With PBEsol, we obtain for BaIrO6Pt in P312 (+0.5% biaxial strain in the (0001) plane) a density of states within about 0.2 eV of the Fermi energy of 0.715 states/eV per atom, a spin polarisation near the Fermi level of 9.56 % and a maximum site-projected spin moment of 0.662 μB. Calculations on ordered Mg0.25Zn0.75Pt in I4/mmm (-2.4% biaxial strain in the (100) plane) with SOGGA yield a density of states within about 0.2 eV of the Fermi energy of 0.212 states/eV per atom, a total energy per atom referenced to zero strain of 14.37 meV per atom and a mean in-plane stress σ∥ (positive = tensile) of -7.045 GPa. With AM05+U, we obtain for BaNiO3 (barium nickelate) in Pm-3m a density of states within about 0.2 eV of the Fermi energy of 0.518 states/eV per atom and a maximum site-projected spin moment of 1.280 μB. Calculations on AlNi7 in Fm-3m with OFR2 yield a density of states within about 0.2 eV of the Fermi energy of 1.192 states/eV per atom, a spin polarisation near the Fermi level of -61.03 % and a maximum site-projected spin moment of 0.567 μB. Calculations on Ag4Sn in C2/m with PBEsol+D3(BJ) (remark: doubtful) yield a density of states within about 0.2 eV of the Fermi energy of 0.268 states/eV per atom. With r²SCAN, we obtain for Ir2V3 in P4/mmm a density of states within about 0.2 eV of the Fermi energy of 0.931 states/eV per atom. With r²SCAN, we obtain for Hf6RhPb2 in P-62m (+2% uniaxial strain along [0001], other dimensions held) a density of states within about 0.2 eV of the Fermi energy of 0.749 states/eV per atom and a uniaxial stress σ (positive in tension) of 2.892 GPa. With rMGGAC, we obtain for S4Te2VW2 in P3m1 a density of states within about 0.2 eV of the Fermi energy of 0.200 states/eV per atom, a spin polarisation near the Fermi level of -86.80 % and a maximum site-projected spin moment of 0.840 μB. With OFR2, we obtain for ZrGa6 in Fm-3m a density of states within about 0.2 eV of the Fermi energy of 0.450 states/eV per atom. Calculations on Co4Fe3 in R3 with PBEsol (remark: doubtful: the average over energy may be far from the value at the Fermi level itself, and can even change the other way) yield a density of states within about 0.2 eV of the Fermi energy of 1.054 states/eV per atom. Calculations on HfMnTe4 in P-3m1 with vdW-DF-C09 yield a density of states within about 0.2 eV of the Fermi energy of 0.456 states/eV per atom, a spin polarisation near the Fermi level of 25.72 % and a maximum site-projected spin moment of 3.265 μB. With SCAN+rVV10, we obtain for Nb2NiPt in P2/m a density of states within about 0.2 eV of the Fermi energy of 0.943 states/eV per atom.